Calculations on RbNaCuBr4 [P-1] with HSE yield a calculated least direct gap of 1.85 eV.
With r²SCAN, we obtain for Sc4NbN5 [Immm] a volume of 11.1 Å³/atom.
Calculations on ScRuCuGa [F-43m] with r²SCAN yield a reflectance (450 nm) of 47 %, a reflectance (550 nm) of 45 %, a reflectance (633 nm) of 41 % and a reflectance (650 nm) of 42 %.
With r²SCAN, we obtain for Ba4ZnNb3O12 [Im-3m] an electrons per atom (filled shells, Ba 5p) of 5.9, a band centre from the Fermi level (filled shells, Ba 5p) of -13.59 eV, an electrons per atom (filled shells, Zn 3d) of 9.9, a band centre from the Fermi level (filled shells, Zn 3d) of -7.00 eV, an electrons per atom (filled shells, Nb 4d) of 2.7 and a band centre from the Fermi level (filled shells, Nb 4d) of -6.25 eV.
With r²SCAN, we obtain for Ba2CaZn [P4/mmm] a net moment of 0.03 μB/atom.
Calculations on Na5CoO2S [P4/mmm] with r2SCAN shifted to the HSE06 gap yield an onset of direct absorption at 1 per μm of 2.78 eV, a calculated onset above band gap of 0.01 eV, an onset of direct absorption at 10 per μm of 3.27 eV, a direct absorption at 589 nm of 0.00 per μm and an efficiency of an ideal solar cell 0.5 μm thick by direct absorption of 7.2 %.
Calculations on Zr3CSb [Cmcm] with r²SCAN yield a calculated band gap of 0.00 eV.
Calculations on SrMn(PO4)2 [P-3] with r2SCAN+U yield a quadrupole coupling size (Mn) of 9.47 MHz, a highest NQR line (Mn) of 2.84 MHz, a field gradient Vzz (P) of -2.57 ×10²¹ V/m² and a field gradient's asymmetry (P) of 0.00.